DFT results

[PBEsol] FrKLaAgCl6 (No. 216): extinction coefficient k at 193 nm = 1.267, zero-frequency electronic refractive index (directional average) = 1.793, optical anisotropy Δn (ne − no) = 0.000
[r²SCAN] CaPbMo2O8 (No. 82) (remark: doubtful: two programs disagree under PBEsol): extinction coefficient k at 193 nm = 0.835
[PBEsol] Sc6TeO12 (No. 148), pressurized to 12 GPa (remark: doubtful: two programs disagree under PBEsol): extinction coefficient k at 193 nm = 1.103
[PBEsol] Li8WSe3O16 (P2): extinction coefficient k at 193 nm = 0.469
[PBEsol] ordered Cs0.5K0.5CaBi (No. 99): extinction coefficient k at 193 nm = 1.039
[r²SCAN] LaLu2TaO7 (No. 63) (remark: doubtful: two programs disagree under PBEsol): extinction coefficient k at 193 nm = 0.908
[PBEsol] Rb3CoH6 (Fm-3m): extinction coefficient k at 193 nm = 0.861, mean high-frequency relative permittivity = 3.620, zero-frequency electronic refractive index (directional average) = 1.903, optical anisotropy Δn (ne − no) = 0.000
[HSE06] ScB3N4 (P-43m), P-42m order (remark: doubtful: a label or description may not fit the structure that was computed): extinction coefficient k at 193 nm = 0.598